DFT results

According to r2SCAN+rVV10, Na2CuP (#63) has a bulk modulus of 39 GPa. At the DFT-r2SCAN level, Mg3MoO6 (#146) shows a volume of 10 Å³/atom. At the DFT-HSE06 level, SrLaFe3O7 (#4) shows a computed least direct gap of 4.27 eV and a density of 4.76 g/cm³. At the AFQMC on cohesion (against r2SCAN) level, LiCa2CuSeS2 (#160) shows a correction by AFQMC to the cohesive energy of -0.06 eV per atom. At the r2SCAN+rVV10 level, Pt4InTe7 (#164) (no spin) shows an energy of formation of -0.5 eV/atom. At the r2SCAN+rVV10 level, Ni9Cu3Ge10Si2 (#6) shows a shear modulus of 53 GPa and a Young's modulus of 139 GPa. At the DFT-r2SCAN level, HfNbSi2 (Pc) shows an energy of formation of -0.7 eV/atom. At the DFT-r2SCAN level, HfTa4C4As (P63/mmc) shows an energy of formation of -0.8 eV/atom.